First-principles data

- bare W(110), reaction HfCl4 → HfCl3* + Cl* at a full inhibitor layer of acetic acid (bound by AcOH → C2H3O2* + ½ H2; 7.4 per nm²), less one molecule per cell,, 1.48 nm² cell, gas at 10 Pa: transition-state theory on rev-vdW-DF2//r2SCAN+rVV10 (remark: not checked against measurements; the inhibitors move aside, over an unknown barrier; the product can fall back, so it assumes a further step that takes 1 s; with estimated vibrations) log10 of the net rate per site in s⁻¹ at 150 °C, ignoring competing reactions -26.0, log10 of the net rate per site in s⁻¹ at 250 °C, ignoring competing reactions -23.2, log10 of the net rate per site in s⁻¹ at 350 °C, ignoring competing reactions -21.7
- a-SiO2 (1 OH per 6 Si, Si36O75H6 supercell), one CO2 molecule, diffusion bottleneck of a single cell, in an Si10O10 ring, centered 2.44 Å from the closest atom of the guest-free glass, closest contact d(C–O) = 2.59 Å: transition-state theory on r2SCAN+rVV10 (remark: not checked against measurements; the glass is a bond-switching model; uncertain by an order of magnitude or more; a real film may be far more permeable) log10 of that cell's dilute-gas permeability in mol/(m s Pa) at 200 °C -18.4, log10 of that cell's dilute-gas permeability in mol/(m s Pa) at 400 °C -17.6
- Hf0.5Zr0.5O2 (polar orthorhombic, Pca2_1) co-doped with Gd on 12.5% and Si on 6.25% of cation sites, with charge-compensating vacancies on 3.12% of the O sublattice, stress-free, Hf13Zr13Gd4Si2O62 SQS supercell, one configuration: LDA (remark: not checked against measurements; a more distorted form of the stress-free polar phase is lower; 4f levels left out) calculated band-gap energy (counting any defect levels) 3.9 eV
- amorphous In-Ga-Zn oxide (In:Ga:Zn = 1:3:6), O atom (neighbours Ga at 1.87 Å (which has 4 O), Zn at 2.07 Å (4 O), Zn at 2.07 Å (4 O), In at 2.24 Å (5 O)), defect-free, quenched sample 3, 1 eV broadening, energy scale calibrated to ZnO's measured peak: r2SCAN with a full core hole (remark: such values missed their lab check; a learned potential made the glass) onset energy of the oxygen K-edge NEXAFS spectrum at the 0.25 Mb level 532.21 eV, absorption-weighted mean photon energy ⟨E⟩ at the O K edge from 528 to 548 eV 538.70 eV, E_peak (O K-edge XAS, peak 1 of 3) 534.6 eV, O K-edge XAS peak position (peak 2 of 3) 537.9 eV, energy of the 3rd of 3 peaks in the O K-edge XAS spectrum 544.1 eV